Computed values

1. bare WC(0001), ending in W, reaction Ru(EtCp)2 → C14H17Ru* + H* (by C-H scission; Ru(EtCp)2 = bis(ethylcyclopentadienyl)ruthenium), 0.88 nm² cell, gas at 10 Pa: transition-state theory on r2SCAN+rVV10 (remark: this method missed its lab check on sticking probabilities; crowded by its periodic images; the adsorbed molecule has a nearly broken bond) log10(net TOF / s⁻¹) at 150 °C, without competing reactions 4.2, log10(net TOF / s⁻¹) at 250 °C, without competing reactions 4.1, log10(net TOF / s⁻¹) at 350 °C, without competing reactions 4.1, log10(net TOF / s⁻¹) at 450 °C, without competing reactions 4.1
2. gaseous IrMeCl2, name: dichloro(methyl)iridium: ωB97M-V//ωB97X-D3(BJ) (remark: the singlet is spin-contaminated, so the true gap is probably about twice this) ΔE_elec(singlet − triplet) 0.30 eV
3. an isolated pair of neutral Ti and Au atoms, lowest electronic state found, positive if the Au end is positive: scalar-relativistic r2SCAN electric dipole moment μ(r = 2.2 Å) -1.49 D
4. amorphous HfO2 with 6.7 OH per nm², reaction O-H* + MoOF4 → O-MoOF3* + HF, 1.19 nm² cell, gas at 10 Pa: transition-state theory on ωB97M-V//r2SCAN+rVV10 (remark: r2SCAN+rVV10 missed its lab check on sticking probabilities; one patch of a glass that a learned potential made; the products lie above the transition state; the saddle covers only part of the step) log10 of the backward rate constant (s⁻¹) at 250 °C 12.3, log10 of the reactive sticking coefficient at 250 °C 0.0
5. the Ta-terminated rock-salt TaN(111) / bcc W(110) junction, listed from the bottom up, matched at 5:6 surface cells, strained by up to 1%, each crystal's close-packed rows turned from the last one's by 19°: r²SCAN (remark: this method missed its lab check; an idealized interface) W_ad (W on TaN) 5.54 J m-2
6. layer of CH₃O adsorbed on the silicon-terminated (021) face of C49-TiSi₂ (indexed with a < c < b), 1.36 nm² cell: RPBE//rev-vdW-DF2 (remark: not checked against measurements) adlayer formation energy per adsorbate at 0.7 nm⁻², from CH₄(g), H₂O(g) and H₂(g) 0.39 eV, adlayer formation energy per adsorbate at 3.7 nm⁻², from CH₄(g), H₂O(g) and H₂(g) 0.62 eV, adlayer formation energy per adsorbate at 5.2 nm⁻², from CH₄(g), H₂O(g) and H₂(g) 0.66 eV, adlayer formation energy per adsorbate at 7.4 nm⁻², from CH₄(g), H₂O(g) and H₂(g) 0.80 eV
7. beta-Si₃N₄ in P6₃/m, interstitial Ti, charge +1, spin 3/2, about S6 symmetry, nucleus: N with 3 Si at 1.73 to 1.74 Å, 3.28 Å from the atom with the most spin, mean of 6 alike: r2SCAN on HSE06 geometries (remark: in a test radical the isotropic part was over 25% off the all-electron value) isotropic ¹⁴N hfcc 2.07 MHz, b(¹⁴N) in A∥ = a + 2b 0.36 MHz
8. heavily doped SiGe (F-43m) with 1.56% substitution of Ge by Tl ([Tl] = 3.7×10²⁰ cm⁻³), ordered alloy, periodic array of neutral dopants, at the undoped r2SCAN lattice: r²SCAN (remark: the same calculation in HSE06 missed its lab check) SOC-induced change in optical effective mass (undoped host, rigid bands, same hole concentration) 14 %
9. surface reaction CH₂C(C)CH₂O(ads) + O(ads) → CH₂C(C)CHO(ads) + OH(ads) on Ru(10-15): rev-vdW-DF2 (remark: not checked against measurements) reaction energy at infinite separation of the adsorbed species 0.10 eV
10. unsupported 6-cation-layer slab model of the rutile (P42/mnm) SnO₂ (100) surface, 2×1 cell, with 2 HF taken up on each face per 30 Å² cell: r2SCAN+rVV10 (remark: not checked against measurements; sensitive to the arrangement of H; the k-mesh can miss a band edge) ionisation energy I (mean of top and bottom faces) 8.53 eV, E_vac − E_CBM averaged over both faces 6.28 eV, calculated bandgap (counting any surface states) 2.25 eV
11. clean GaN(0001)-(2×2) surface with Ga adatoms, reaction PH3(g) → PH2* + H* (dissociative adsorption; PH2 goes to the Ga rest atom and H to the Ga adatom) at an adatom and the nearest rest atom (bare Ga and bare Ga), 1.05 nm² cell: transition-state theory on rev-vdW-DF2//r2SCAN+rVV10 (remark: r2SCAN+rVV10 missed its lab check on barriers) log10 r (r in s⁻¹ per free site), from the gas phase at 1 Torr and 700 °C 4.2, log10 r (r in s⁻¹ per free site), from the gas phase at 1 Torr and 900 °C 4.0, log10 r (r in s⁻¹ per free site), from the gas phase at 1 Torr and 1100 °C 3.8, log10 of the rate coefficient in s⁻¹ for crossing the barrier out of the adsorbed state at 700 °C 10.0, log10 of the rate coefficient in s⁻¹ for crossing the barrier out of the adsorbed state at 900 °C 10.5, log10 of the rate coefficient in s⁻¹ for crossing the barrier out of the adsorbed state at 1100 °C 10.9
12. cubic Y₂O₃ in Ia-3, native O interstitial, charge +1, spin 1/2, about C1 symmetry, nucleus: O with 4 Y at 2.26 to 2.37 Å, 3.75 Å from the atom with the most spin: r2SCAN on HSE06 geometries ¹⁷O quadrupole coupling constant -0.60 MHz, Voronoi spin population of the atom 0.022 electrons
13. wurtzite CoO(0001) with 5.7 bridging OH per nm² (a model of cobalt's native oxide), reaction Mo(CO)6 → Mo(CO)5* + CO, 1.40 nm² cell, gas at 10 Pa: transition-state theory on rev-vdW-DF2//r2SCAN+rVV10 (remark: this method missed its lab check on sticking probabilities; this method nearly closes the oxide's gap) log10(net TOF / s⁻¹) at 150 °C, without competing reactions -6.3, log10(net TOF / s⁻¹) at 250 °C, without competing reactions -5.3, log10(net TOF / s⁻¹) at 350 °C, without competing reactions -4.6, log10(net TOF / s⁻¹) at 450 °C, without competing reactions -4.0
14. tetragonal Pt₂Si in I4/mmm, Pt_Si-V_Si pair: r2SCAN + transition-state theory with r2SCAN vibrations (remark: this method missed its lab check on diffusion in compounds; a lower path may exist) lg D of the migrating defect in the [001] direction (c axis), D in cm² s⁻¹, 300 °C -24.1
15. corundum (Al₂O₃), interstitial N, in its lowest form at each charge: HSE06 (remark: the same atoms are lower as another defect; a doubtful state; not checked against measurements) V_rel (q = -3, E_F = VBM) 18.2 Å³, Ω_rel for q = -3 with E_F at the conduction-band minimum -6.5 Å³, strain derivative of the defect formation energy, dE_f/dε, for biaxial tension in the (001) plane, q = -3, E_F at the VBM -766 meV/%, minimum ∂E_form/∂ε over orientations, uniaxial tension along [100] with lateral relaxation, charge state -3, Fermi level at E_v -294 meV/%, maximum strain derivative of the defect formation energy over orientations, uniaxial tension along [100], charge state -3, Fermi level at the VBM -240 meV/%
16. Hacac adsorbed on Co/Si-terminated CoSi(100), Hacac: acetylacetone (enol): rev-vdW-DF2 (remark: this method missed its lab check on binding energies) Gibbs adsorption energy within the harmonic approximation at 200 °C and 10 Pa -0.15 eV, Gibbs adsorption energy within the harmonic approximation at 300 °C and 10 Pa 0.16 eV, Gibbs adsorption energy within the harmonic approximation at 400 °C and 10 Pa 0.46 eV
17. C2H6 adsorbed on a free monolayer of MoS2, with one top S in 16 missing, coverage 0.72 per nm², intact: RPBE-D3//r2SCAN+rVV10 (remark: not checked against measurements) E_slab+ads − E_slab − E_ads,free -0.29 eV
18. bare TiN(100), reaction Ru(EtCp)(dmpd) → Ru(dmpd)* + EtCp* (Ru(EtCp)(dmpd) = (2,4-dimethylpentadienyl)(ethylcyclopentadienyl)ruthenium) at a full inhibitor layer of pyridine (bound by pyridine → C5H4N* + ½ H2; 4.5 per nm²), less one molecule per cell,, 1.78 nm² cell, gas at 10 Pa: transition-state theory on rev-vdW-DF2//r2SCAN+rVV10 (remark: not checked against measurements; from a constrained structure, not a true saddle; its electronic state is in doubt; the final products' energy is unknown; with estimated vibrations) log10(net TOF / s⁻¹) at 150 °C, without competing reactions -70.7, log10(net TOF / s⁻¹) at 250 °C, without competing reactions -57.5, log10(net TOF / s⁻¹) at 350 °C, without competing reactions -48.4
19. pair of neutral H and Rb atoms in vacuum, lowest electronic state found, head-on collision, by centre-of-mass energy: scalar-relativistic LDA (remark: not checked against measurements) distance of closest approach r_0 at E = 1 eV 1.461 Å, distance of closest approach r_0 at E = 3 eV 1.307 Å, distance of closest approach r_0 at E = 10 eV 1.032 Å, distance of closest approach r_0 at E = 30 eV 0.758 Å, distance of closest approach r_0 at E = 100 eV 0.505 Å, distance of closest approach r_0 at E = 300 eV 0.313 Å
20. gaseous CH3CH2SSCH2CH2: ωB97M-V//ωB97X-D3(BJ) (remark: not checked against measurements) adiabatic ionization energy (AIE) including structural rearrangement of the cation 6.20 eV
21. Cl on O's site in amorphous In-Ga-Zn oxide (In:Ga:Zn = 3:1:1), at an O site originally bonded to Ga at 1.83 Å, In at 2.07 Å, In at 2.20 Å, Fermi level at the conduction band minimum, against ½Cl2 and ½O2: HSE06 (remark: a learned potential made the glass; not checked against measurements; one site in one model; includes a lasting rearrangement of the glass) formation energy at charge -1 3.49 eV
22. polar o-HfO₂ with 6.25% of the cations replaced by Co and 3.12% of the O sites left vacant as compensation, stress-free, one quasi-random Hf30Co2O62 cell, single domain, axis 1 the long one and 3 along the polarization as counted from fluorite: HSE06 (remark: not checked against measurements) elastic constant C11 334 GPa, elastic constant C22 385 GPa, elastic constant C33 395 GPa, elastic constant C23 126 GPa, elastic constant C13 98 GPa, elastic constant C12 124 GPa
23. monoclinic BiSbTe₃ in P2/m, Bi-site La, an ordered alloy, with the pure elements as reservoirs: rev-vdW-DF2 with HSE06 band edges (remark: an unsure finite-size correction; not checked against measurements) energy of defect formation with the Fermi level at the gap centre -2.88 eV, energetically most favorable charge state, Fermi level halfway between VBM and CBM 0.00 e
24. amorphous Al₂O₃ on (-201) β-Ga₂O₃, O atom (bonded to 3 Al at 1.78 to 1.93 Å; 2.3 Å from the defect's centre; 4.6 Å into the amorphous Al2O3 from the interface) at an O vacancy (charge 0; 5.4 Å into the amorphous Al2O3 from the interface) in a stack: PBEsol ΔSCF on HSE06 geometries (remark: atoms' shifts narrowly missed their lab check; one small model of the interface; the glass has partly ordered) change in the same atom's O 1s binding energy on introducing the defect -0.49 eV, initial-state term of ΔE_B(O 1s) relative to the same atom in the defect-free model -0.42 eV, screening part of the defect-induced O 1s core-level shift (same atom, with vs. without the defect) -0.07 eV
25. cubic NiAl in Pm-3m, under a constant hydrostatic pressure of 8 GPa, in tension along [111], other stresses relaxed, stress and strain counted from the hydrostatic state: r²SCAN deformation enthalpy at 1% elongation 1.2 meV per atom, deformation enthalpy at 2.5% elongation 7.4 meV per atom, deformation enthalpy at 5% elongation 27.4 meV per atom, deformation enthalpy at 7.5% elongation 57.3 meV per atom, deformation enthalpy at 10% elongation 94.6 meV per atom, deformation enthalpy at 12.5% elongation 137.0 meV per atom
26. Si nitride Si-N bond cleavage by HF₂⁻ (SiF₃-NHSi(OH)₃ cluster, aqueous phase), 3 further explicit waters, etchant at 1 mol/L, associative path: ωB97M-V/SMD//B3LYP-D4 (remark: this method missed its lab check; ωB97M-V's Si-N barriers are far below those from measured etch rates) gas-phase electronic contribution to ΔG‡ at 25 °C 56.5 kJ/mol, implicit-solvent correction to the activation free energy at 25 °C -26.7 kJ/mol, ΔZPE‡ at 25 °C -4.3 kJ/mol, thermal enthalpy part of the Gibbs energy barrier at 25 °C -3.5 kJ/mol, entropy correction (-TΔS) to the Gibbs activation energy at 25 °C 6.8 kJ/mol
27. clean W(110), reaction Mo(PhEt)2 → C16H19Mo* + H* (by C-H scission; Mo(PhEt)2 = bis(ethylbenzene)molybdenum) at a full inhibitor layer of aniline (bound by aniline → C6H6N* + ½ H2; 2.0 per nm²), 1.48 nm² cell: r2SCAN+rVV10 (remark: not checked against measurements; a structure isn't fully relaxed) apparent activation energy relative to the separated reactants -0.78 eV, change in transition-state energy due to the inhibitor (inhibited − uninhibited, most favorable site on each) 3.12 eV, reaction energy before product desorption, relative to the separated reactants -1.45 eV
28. a-InGaZnO₄ (low density, 5.24 g/cc), In atom (bonded to 6 O at 2.09 to 2.33 Å), defect-free, quenched sample 5: r2SCAN with semicore states (remark: such values missed their lab check, which had only other elements; a learned potential made the glass) C_Q(¹¹⁵In) -242 MHz
29. the gas-phase reaction GeCl3(NHiPr) → GeCl3(NH2) + propene: transition-state theory on ωB97M-V//PBE0-D3(BJ) (remark: not checked against measurements) log10 of the first-order rate coefficient at the high-pressure limit, in s⁻¹, at 200 °C -18.3, log10 of the first-order rate coefficient at the high-pressure limit, in s⁻¹, at 300 °C -12.7, log10 of the first-order rate coefficient at the high-pressure limit, in s⁻¹, at 400 °C -8.8
30. TS of the HfCl₃ + HCl abstraction channel in the gas-phase reaction of H atoms with HfCl₄, doublet path: ωB97X-D3(BJ) length of the Hf-Cl bond being cleaved 2.78 Å, Mayer bond order of the breaking Hf–Cl bond 0.37, H-Cl distance (forming bond) 1.32 Å, forming-bond H-Cl Mayer BO 0.83
31. hydroxylated α-cristobalite SiO₂(101) with 4.9 single silanols per nm², reaction O-Hf(C5H5)(OH)2* + H2O → O-Hf(OH)3* + CpH (co-reactant's ligand exchange; following O-H* + HfCp(NMe2)3 → O-Hf(C5H5)(NMe2)2* + HNMe2 and then O-Hf(C5H5)(NMe2)2* + H2O → O-Hf(C5H5)(NMe2)(OH)* + HNMe2 and then O-Hf(C5H5)(NMe2)(OH)* + H2O → O-Hf(C5H5)(OH)2* + HNMe2; the grafted Hf is bonded to one O of the surface), 1.63 nm² cell: RPBE//r2SCAN+rVV10 (remark: not checked against measurements) adsorption energy before reaction (negative if bound) -0.38 eV, reaction energy with both reactants and products at infinite separation -0.09 eV, reaction energy from separated reactants to separated products, best site found -0.17 eV, reaction energy excluding product desorption (separated reactants to adsorbed products) 0.29 eV, ΔE_des of the gaseous product -0.38 eV
32. clean Si(100)-p(2×2) with buckled dimers, P atom (bonded to 2 Si of the surface) of reacted PCl3 (split into P (on Si) and 3 × Cl (on Si)), coverage 0.85 per nm²: r2SCAN on r2SCAN+rVV10 geometries (remark: other products may be lower) atoms-in-molecules (AIM) charge on P in the ground state -1.25 e, Q_Bader of P (final state, incl. core-hole charge) -1.18 e, change in adsorbate Bader electron population from the ground state to the core-hole state (overestimates electron transfer) 0.82